1. monoclinic HfO₂ [P2₁/c, no. 14], Cu-Lu pair (Cuᵢ–Lu_Hf), charge -1, spin 1/2, about C1 symmetry, nucleus: Hf with 7 O at 2.03 to 2.28 Å, 4.31 Å from the atom with the most spin: DD-PBE0 on HSE06 geometries (remark: hardly checked against measurements for such a metal; this charge is never the stable one; the orbital term is left out, and may be large; the isotropic part lacks core polarization) isotropic ¹⁷⁷Hf hyperfine coupling a 42.0 MHz, axial ¹⁷⁷Hf hyperfine coupling b (A∥ = a + 2b) 1.21 MHz
2. IrO₂ [P4₂/mnm, no. 136], vacancy-assisted Be migration, substitutional on the Ir site, paired with an Ir vacancy, chemical potentials limited by the elemental phases or spontaneous vacancy formation, competing compounds neglected: PBEsol on r²SCAN geometries (remark: the same calculation in r2SCAN missed its lab check; a structure wasn't relaxed in its final electronic state; a lower path may be missing; diffusion in real samples may be far faster) activation energy of diffusion with equilibrium vacancies (Ir-rich) 6.66 eV, activation energy of diffusion with equilibrium vacancies (O-rich) 4.01 eV
3. [Pb(H₂PO₄)(H₂O)₄]⁺(aq) + H₂PO₄⁻(aq) ⇌ [Pb(H₂PO₄)₂(H₂O)₃](aq) + H₂O, ligand, in any protonation state: phosphate: LC-ωPBE-D3(BJ)/SMD//B3LYP-D4 with no outer waters (remark: the same calculation in ωB97M-V/SMD missed its lab check; the method's mean absolute error on like measurements is 10.4 log units) log10 of the binding constant at 25 °C 7.6
4. Ru(0001)-(2×2) with 0.25 ML of O in hcp sites, N atom (bonded to 2 C and Si) of intact adsorbed SiH2(NEt2)2, θ = 0.57 nm⁻²: r²SCAN ΔSCF on r²SCAN+rVV10 geometries (remark: its lab check passed, but had no case like this; partly dissociated, with a bond stretched by over 18%; at best metastable, as a reacted form is lower; a bond of the surface opens) core-level N 1s binding energy (from the Fermi level, calibrated to one measured line) 398.10 eV
5. an extra Sr atom in hydrogenated amorphous silicon, with 10% H, mean over cells' lowest sites: DD-PBE0 on r²SCAN geometries (remark: not checked against measurements; a learned potential made the glass; a charge between them is left out, as it didn't stay on the guest) transition level above valence band (+2/0) 0.64 eV
6. dissociation of adsorbed SiH₄ into adsorbed SiH₃ and H on Ni/Si-terminated NiSi(111) with 6.9 preadsorbed Cl atoms per nm², supercell area of 1.16 nm²: harmonic transition-state theory on optB88-vdW//rev-vdW-DF2 (remark: the same calculation in rev-vdW-DF2 missed its lab check on clean surfaces' barriers) log10 of the forward rate constant in s⁻¹ (200 °C) 7.9, log10 of the forward rate constant in s⁻¹ (300 °C) 8.7, log10 of the forward rate constant in s⁻¹ (400 °C) 9.3
7. Au [Fm3̄m, no. 225], freestanding nanowire (growth direction [110], diameter 2.3 nm), 69 atoms per unit cell: RPBE on rescaled r²SCAN geometries (remark: this method missed its lab check on elements' work functions) work function 4.93 eV
8. CdSe [F4̄3m, no. 216], under (111)[112̄] shear, all other stress components relaxed: r2SCAN volume change (at 21% shear strain) -1.9 %, volume change (at 24.5% shear strain) -2.7 %, volume change (at 28% shear strain) -3.5 %, volume change (at 31.5% shear strain) -4.4 %, volume change (at 35% shear strain) -5.4 %, volume change (at 38.5% shear strain) -6.4 %
9. Co in place of Ru at the RuAl(110) / TiN(111) (Ti-terminated) coincidence interface, 1.64 nm² of interface per solute atom, surface cell ratio 13:21, relative rotation 11.3°, residual TiN strain 1.7% / -1.2%: r2SCAN (remark: not checked against measurements; an idealized interface, with no sites tried inside the TiN; the conductor would break within itself first) free-surface segregation energy from a substitutional site in bulk RuAl (negative if bound) (solute on the RuAl fracture surface) -0.30 eV
10. Si dangling bond (backed by two Si and one O) with added F near the interface of HfO2/SiO2 on Si(001) (model 2), distance from interface 1 0.6 Å, within Si, upper (001) face adjoining SiO₂: HSE06 (remark: one site in one model; shallow levels aren't counted; a lower structure may be missing) stable charge across the gap of Si 0.00 e
11. Ta_W at the (114)[11̄0] symmetric tilt grain boundary in C11b WSi₂, W substitutional site, 2.5 Å off the boundary plane, 1 solute/0.82 nm²: r2SCAN (remark: not checked against measurements) segregation energy from a substitutional site in bulk WSi2 (negative if bound) -0.02 eV
12. Si-O hydrolysis step in acidic wet etching of SiO₂ (modeled by the Si(OH)₂F-OSi(OH)₃ cluster) with aqueous H₃O⁺, extra explicit waters: 2, etchant: 1 M, mechanism: associative: ωB97M-V/C-PCM//B3LYP-D4 (remark: this method missed its lab check; probably too high, as the hydronium must stay beside the bond) Gibbs energy of the reactant complex relative to the separated reactants (25 °C) 23.3 kJ/mol, Gibbs energy of the first transition state relative to the separated reactants (Si-O forms, 25 °C) 60.3 kJ/mol, Gibbs energy of the first intermediate relative to the separated reactants (adduct, 25 °C) 56.6 kJ/mol, Gibbs energy of the second transition state relative to the separated reactants (H transfer, 25 °C) 88.2 kJ/mol, Gibbs energy of the second intermediate relative to the separated reactants (adduct, 25 °C) 79.0 kJ/mol, Gibbs energy of the product complex relative to the separated reactants (25 °C) 50.8 kJ/mol
13. reactant complex of the gas-phase ligand exchange Mo((CH3)3CN)2Cl2 + BH3 → MoH((CH3)3CN)2Cl + BH2Cl, singlet state: ωB97X-D3(BJ) entropy at 298 K and 1 bar relative to the separated reactants -168.5 J/(mol K), Mo-B distance (additional bond between the two reactants) 2.50 Å, Mo-B Mayer bond order (additional bond between the two reactants) 0.16, N-B distance (additional bond between the two reactants) 1.58 Å, N-B Mayer bond order (additional bond between the two reactants) 0.65, total Hirshfeld charge on the first reactant's atoms 0.31 e
14. cubic BN, Si-C pair (SiB–CB), q = 0, point group Cs: RPBE at r²SCAN's lattice mean distance from C to 3 N neighbours (for the defect's C) 1.498 Å, mean distance from Si to 3 N neighbours (for the defect's Si) 1.700 Å
15. Pt(CH3)2(cod) adsorbed on Pt(111), cod: 1,5-cyclooctadiene: detailed balance with unit sticking on r²SCAN+rVV10//rev-vdW-DF2 (remark: the same calculation in rev-vdW-DF2 missed its lab check on binding energies) log10 of the desorption rate constant in s⁻¹ (200 °C) -9.4, log10 of the desorption rate constant in s⁻¹ (300 °C) -4.5, log10 of the desorption rate constant in s⁻¹ (400 °C) -1.0
16. Si [Fd3̄m, no. 227], Sn substituting for Si at the vacancy-type Frank partial dislocation, Burgers vector 1/3⟨111⟩, line along ⟨110⟩, fault plane (111), core structure: 5/7 ring, with every atom fourfold, one defect per 15.4 Å of line: r2SCAN (remark: this method missed its lab check) binding energy to the dislocation (positive if they attract, Fermi level 0.15 eV above the valence band) 0.69 eV, binding energy to the dislocation (positive if they attract, Fermi level 0.54 eV above the valence band) 0.69 eV
17. antipolar orthorhombic (Pbca) Hf0.25Zr0.75O2 with Ga on 12.5% of the cation sites and compensating vacancies on 3.12% of the O sites, stress-free, one quasi-random Zr21Hf7Ga4O62 cell: r²SCAN+rVV10 mean Bader charge of Ga 1.99 e, mean Bader charge of Zr 2.68 e, mean Bader charge of Hf 2.72 e, mean Bader charge of O -1.34 e
18. reaction Co(iPr-amd)2* → Co(CH3CH(CH3)NC(CH2)NCH(CH3)CH3)(iPr-amd)* + H* on Si-terminated CoSi2(111) precovered with 2.0 N(CH3)2 per nm², 1.49 nm² cell, iPr-amd: N,N'-diisopropylacetamidinate: optB88-vdW//rev-vdW-DF2 (remark: the same calculation in rev-vdW-DF2 missed its lab check on clean surfaces' barriers; the clean surface was searched harder than the layer; it binds differently on the clean surface) energy of the transition state less that on the clean surface, both relative to the gas 1.31 eV
19. corundum (Al₂O₃), Rh replacing Al (RhAl), charge -3, spin 1/2, about C1 symmetry, nucleus: O with 3 Al at 1.81 to 1.83 Å and 1 Rh at 2.05 Å, 2.05 Å from the atom with the most spin: HSE06 (remark: this charge is never the stable one) principal ¹⁷O hyperfine value (smallest in size) 0.92 MHz, principal ¹⁷O hyperfine value (middle in size) 1.89 MHz, principal ¹⁷O hyperfine value (largest in size) -14.9 MHz, core-polarization part of the isotropic ¹⁷O hyperfine coupling 3.03 MHz
20. aqueous-solution reaction CH₃C(O)OOH + Si(OH)₃(Si(SiH₃)₃) ⇌ CH₃COOH + Si(OH)₃(OSi(SiH₃)₃), read left to right, 1 molar in pure water, molecules treated as undissociated, explicit solvent omitted: DLPNO-CCSD(T)/CBS//B3LYP-D4 plus ωB97M-V/SMD solvation (remark: checked against only a few measurements) Gibbs energy of reaction at 25 °C -517.0 kJ/mol
21. nickel substituted on a Ti site at the CSL interface between C54-type TiSi₂(001) and bilayer graphene, 1 solute per 0.59 nm² of interface area, 1:4 surface unit-cell matching, 0.1° relative rotation, graphene strains -2.8% and -3.4%, a ≤ b ≤ c axis order: rev-vdW-DF2 (remark: not checked against measurements; an idealized interface, with no sites tried inside the graphene) segregation energy from a substitutional site in bulk TiSi2 (negative if bound) (most stable site) -1.33 eV
22. InGaZnO4 [P2/m], Ga on Zn's site next to interstitial O, with its cations ordered, net spin 1 μB at charge 0 and 0 μB at charge -1: HSE06 + one-dimensional multiphonon theory (remark: one charge is never the lowest (negative U); depends on where the coupling is taken; such values missed their lab check badly, and real capture can be far faster) direct multiphonon capture cross-section at 300 K (electron capture at charge 0) 3.8e-17 cm², direct multiphonon capture cross-section at 150 K (electron capture at charge 0) 4.1e-17 cm², direct multiphonon capture cross-section at 450 K (electron capture at charge 0) 3.3e-17 cm², direct multiphonon capture coefficient at 300 K (electron capture at charge 0) 8.8e-10 cm³/s, activation energy of the capture cross-section near 300 K (electron capture at charge 0) -0.01 eV
23. the reaction H2* → 2 H* on Si-terminated NiSi2(111) precovered with 15.6 Si per nm², 1.15 nm² cell: rev-vdW-DF2 H-H distance in the transition state (breaking bond) 1.08 Å, magnitude of the transition state's imaginary frequency (rigid slab) 1289 cm-1, net Bader charge on the adsorbate in the transition state -0.42 e, zero-point correction to the forward barrier -0.03 eV
24. GaP [F-43m], interstitial Cu at the P core of the 30° Shockley partial, Burgers vector 1/6⟨112⟩, line along ⟨110⟩, glide plane (111), core structure: glide set, with its core atoms paired along the line, one defect per 15.4 Å of line: HSE06 on r²SCAN geometries (remark: not checked against measurements) most stable charge state (at the core, Fermi level at mid-gap) -1 e, most stable charge state (in the bulk, Fermi level at mid-gap) 1 e, transition level above the bulk valence band (+1/-1, in the bulk) 2.07 eV